Computed values

Q: What does GGA-PBEsol give for Lu2S2Te (Immm, orthorhombic)?
A: The volume is 27.2 Å³/atom.

Q: What does r²SCAN give for CaRuZn (Imma)?
A: The formation energy is -0.19 eV/atom.

Task: estimate the SCAN+rVV10 result for Nb2ZnC (P63/mmc, hexagonal) ((10-10) in-plane biaxial strain of +2%, no out-of-plane cell relaxation).
Answer: density of states within about 0.2 eV of the Fermi level 0.351 states/eV per atom

Task: estimate the HSE result for RuZn2 (P4/mmm).
Answer: formation energy -0.01 eV/atom

Task: estimate the rVV10 result for MnV3Se8 (P-3m1, trigonal).
Answer: net magnetic moment 0.51 μB/atom

Task: estimate the HSE result for Ti2TaSi3 (Pmmm, orthorhombic).
Answer: volume 14.6 Å³/atom

Q: What does PBEsol+DMFT give for CsCl-type CoSi (-2.25% equibiaxial strain in (001))?
A: The largest lasting moment of a d shell in the paramagnet is 0.239 μB, the largest instantaneous moment of a d shell is 1.312 μB and the mass enhancement of the quasiparticles is 1.476.

Q: What does r²SCAN+SOC give for ZrIrIn5 (P4/mmm, tetragonal)?
A: The density of states within about 0.2 eV of the Fermi level is 0.421 states/eV per atom.

Task: estimate the HISS+SOC result for Ca2HgGe (Fm-3m, cubic).
Answer: volume 25.6 Å³/atom

Q: What does HSE give for Nb2GaP (R-3m, rhombohedral)?
A: The lowest optical phonon at the zone centre (negative if imaginary) is 165.2 cm⁻¹.

Q: What does GGA-PBEsol give for NaLiCuPS4 (I-4)?
A: The lowest optical phonon at the zone centre (negative if imaginary) is 65.26 cm⁻¹, the mean electronic relative permittivity is 5.768, the long-wavelength refractive index (mean over directions) is 2.402 and the birefringence (extraordinary less ordinary index) is 0.000.

Task: estimate the PET-OMat-S (machine-learned potential) result for BaTiAs2 (P63/mmc, hexagonal).
Answer: bulk modulus 61 GPa

Task: estimate the PET-OMat-S (machine-learned potential) result for MnFe2Al3 (P4/mmm, tetragonal).
Answer: bulk modulus 155 GPa

Task: estimate the r²SCAN result for MgZn4Se3Te2 (R3m, rhombohedral).
Answer: mean electron effective mass 0.14 m_e

Task: estimate the r²SCAN+SOC result for RhCu5 (P4/mmm, tetragonal).
Answer: density of states within about 0.2 eV of the Fermi level 0.611 states/eV per atom

Q: What does GGA-PBEsol give for CuGeTe (Pmn21, orthorhombic)?
A: The bulk modulus is 76 GPa.

Q: What does HISS give for Re4S4Te3Se (R3m, rhombohedral)?
A: The calculated band gap is 0.68 eV.

Task: estimate the HSE result for CaO2 (Cmcm, orthorhombic).
Answer: lowest optical phonon at the zone centre (negative if imaginary) 56.47 cm⁻¹

Q: What does r²SCAN+D3(BJ) give for Nb2Se (P4/nmm)?
A: The density is 7.821 g/cm³, the mean distance to the nearest neighbour is 2.710 Å, the lattice constant a is 3.382 Å, the lattice constant c is 9.833 Å and the mean distance from the Nb site to its first shell of neighbours is 3.017 Å.

Task: estimate the HSE result for Pt5Zn (P4/mmm, tetragonal).
Answer: calculated band gap 0.00 eV

Task: estimate the r²SCAN result for SrMg2InSn (Fmm2, orthorhombic).
Answer: volume 27.9 Å³/atom

Q: What does GGA-PBEsol give for NaTlInNbTe4 (I222, orthorhombic) (remark: doubtful)?
A: The mean electronic relative permittivity is 13.03 and the long-wavelength refractive index (mean over directions) is 3.609.

Task: estimate the HISS result for Mg2LaBiO6 (R-3, rhombohedral).
Answer: calculated smallest direct gap 5.050 eV, hole mass (harmonic mean over directions) 1.294 m_e, shear modulus (Hill average) 76.12 GPa, Young's modulus (Hill average) 194.7 GPa, elastic constant C11 259.3 GPa and elastic constant C12 103.1 GPa

Task: estimate the r²SCAN+D3(BJ) result for AgCN (P6mm).
Answer: volume 16.7 Å³/atom